Within r2SCAN, a Ga atom (bonded to 4 O; 3.85 Å from the defect) at interstitial H (charge -1; as H on metal; nearest metals Zn at 1.7 Å, Zn at 1.8 Å, Zn at 2.9 Å, In at 3.0 Å and Ga at 3.6 Å) in a-InGaZnO4 at a low density of 5.24 g/cm³ (remark: not checked against measurements; a learned potential made the glass; usually not the lowest form at this charge; includes a lasting rearrangement of the glass; without the cell's charged background, about 0.2 eV higher per unit of positive charge; with the core hole its sign may differ) is found to have an initial-state Ga 1s binding-energy shift (relative to its element's mean in the defect-free film) of 0.20 eV and an initial-state Ga 1s binding-energy shift (relative to the same atom without the defect) of 0.02 eV.